Computed values

Compound & System & Theory & Remark & Result \\
\hline
Pd at the Rh(111)/β-Si$_3$N$_4$(0001) coincidence interface & one solute atom per 1.56 nm², matched at 25:3 surface cells, rotated by 30°, Si3N4 strained by 2% and 2% & DFT (r2SCAN) & not checked against measurements; an idealized interface, with no sites tried inside the Si3N4; the host has moments that may be an artifact; the fracture surfaces are metastable; includes a transfer of charge that parted faces wouldn't have & surface segregation energy E$_{seg}$^surf relative to substitution in bulk Rh, solute on the Si$_3$N$_4$ fracture surface (negative if bound) -0.07 eV \\
Mo-doped Σ3 (111)[1-10] symmetric tilt grain boundary of fcc Rh & one solute atom per 0.75 nm² & DFT (r2SCAN) & not checked against measurements; the host has moments that may be an artifact & surface segregation energy from a substitutional site in bulk Rh, solute at its most stable site on either fracture surface (negative if bound) -0.34 eV \\
Ni dopant at the coincident-lattice interphase boundary between Rh(111) and body-centred cubic Ta(110) & one solute atom per 0.75 nm², matched at 6:5 surface cells, rotated by 19.5°, Ta strained by -0.4% and -2.4% & DFT (r2SCAN) & not checked against measurements; an idealized interface, with no sites tried inside the Ta; the host has moments that may be an artifact; the conductor would break within itself first & surface segregation energy, substitutional solute in bulk Rh to the Rh fracture surface, negative if bound -0.20 eV \\